Calculated properties

We ran DFT-r2SCAN on an O–Si defect pair (O(As)–Si(Ga)) in zinc-blende gallium(III) arsenide (space group F-43m, #216) (charge 0, Cs symmetry, local vibrational mode: the 3rd highest of 4) and found that its ²⁸Si→³⁰Si isotope shift of the harmonic frequency for the defect's Si atom is -6.8 cm^-1 and its Δω_harm (¹⁶O → ¹⁸O at the defect O) is -5.6 cm^-1.
When a B–Cd defect pair (B(Ga)–Cd(Ga)) in wurtzite gallium(III) nitride (charge -1, C1 symmetry, local vibrational mode: the 6th highest of 7, in a phonon gap) is calculated with DFT-r2SCAN (remark: its lab check passed, but had no case like this), the harmonic vibrational frequency shift on substituting ¹⁰B for the defect's ¹¹B is 4.8 cm^-1.
When a C–La defect pair (C(O)–La(Zr)) in ordered Hf0.5Zr0.5O2 (space group Pc, #7) (polar orthorhombic phase, Hf and Zr in alternate (001) planes, charge +1, at a 4-fold site of O, C1 symmetry, local vibrational mode: the only one) is calculated with DFT-r2SCAN (remark: its lab check passed, but had no case like this; the structure may be metastable in r2SCAN), the harmonic isotopic shift Δν relative to ¹²C on ¹³C labeling of the defect's C atom is -22.1 cm^-1.
When a Si–Sr defect pair (Si(Hf)–Sr(Hf)) in polar orthorhombic hafnia (space group Pca21, #29) (charge -2, C1 symmetry, local vibrational mode: the highest of 3) is calculated with DFT-r2SCAN (remark: its lab check passed, but had no case like this), the ²⁸Si→³⁰Si isotope shift of the harmonic frequency for the defect's Si atom is -6.0 cm^-1.